r²SCAN+D3(BJ)-ATM predicts that vanadium substituting for Hf in Hf2CSn [R-3m, #166] (1/14 substitution) (remark: doubtful: it includes the strain energy of another functional's geometry) has a substitution energy of 1.28 eV.

DFT-r2SCAN predicts that In substituting for Al in AlGaBeSe4 [I-4, #82] (1/8 substitution) has a lattice parameter along the a axis of 5.450 Å, a lattice parameter c of 10.71 Å, a doped-site bond distance d_avg, averaged over the 4 nearest neighbours of 2.580 Å and a per-atom volume change ΔV/V_0 of 0.958 %.

DFT-r2SCAN predicts that a (010) surface slab of Cr2B (about 7 Å thick, with iron in place of the outermost chromium) (remark: doubtful) has a density of states N(E) averaged over approximately E_F ± 0.2 eV of 0.712 states/eV per atom, a DOS spin polarization near E_F of 13.80 % and a maximum local spin moment of 2.683 μB.

AM05 gives Sb substituting for Bi (site 1 of 2) in Bi2Sr2O5 [Pnma, #62] (1/8 substitution) a theoretical largest energy gap near the Fermi level of 2.215 eV and a theoretical gap between the highest occupied and lowest unoccupied levels of 2.215 eV.

DFT-r2SCAN predicts that Ge substituting for Cu in CuCaO2 [P4/mmm, #123] (1/8 substitution) (remark: doubtful) has a substitution energy of -0.79 eV.

DFT-HSE06 predicts that P substituting for N (site 2 of 2) in ScY5N6 [C2/m, #12] (1/24 substitution) has a substitution energy of 2.11 eV.

r²SCAN-L gives the (100) surface of MgTi2Ga2 [P4/mbm] (6.9 Å film) a theoretical bandgap of 0.00 eV.

MVS gives a 2D sheet of GeO [Imm2, #44] (N = 2 layers) an electron affinity χ of 3.28 eV.

HSEsol predicts that the AlRu4Ta2Ti (110) surface [P4/mmm, #123] (t_film = 8.7 Å) (remark: doubtful: it includes the strain energy of another functional's geometry) has an E_surf of 2.76 J m-2.

DFT-HSE06 gives the Ni2CoFe2Mn (110) surface [P4mm, #99] (t_film = 5.2 Å) a theoretical bandgap of 0.00 eV.

MACE-MPA-0 (machine-learned potential) gives HfBi2SrS6 [R3, #146] an elastic stiffness coefficient c44 of 19.61 GPa, a highest Γ-point phonon frequency of the simulation cell of 305.2 1/cm, a polycrystalline Poisson's ratio ν (Hill average) of 0.373, an aggregate compressional wave velocity V_P of 3.622 km/s, an aggregate shear-wave velocity V_S of 1.628 km/s and an elastic Debye temperature θ_D of 182.5 K.

DFT-HSE06 predicts that Ga substituting for Zn in LiNbO3-type ZnGeO3 (1/8 substitution) has a theoretical largest energy gap near the Fermi level of 3.178 eV and a theoretical gap between the highest occupied and lowest unoccupied levels of 0.000 eV.